formula, symmetry, system, functional, remark, lattice contribution to thermal conductivity at 300 K including boundary scattering with Lb = 20 nm [W/m-K], lattice contribution to thermal conductivity at 300 K including boundary scattering with Lb = 100 nm [W/m-K], lattice contribution to thermal conductivity at 300 K including boundary scattering with Lb = 1000 nm [W/m-K]
beta-gallia, "C2/m, #12", "O vacancy, fourfold-coordinated O site, +2 charge state, free-carrier scattering neglected, defect concentration 1×10²⁰ cm⁻³, directionally averaged", HSE06 (partly with r2SCAN force constants) + T-matrix and Boltzmann transport, the same calculation in r2SCAN missed its lab check on dopants that give free carriers; the defect's scattering is probably a little low; a lower structure may have been missed; this charge state may not be the stable one, 4.88, 7.47, 11.1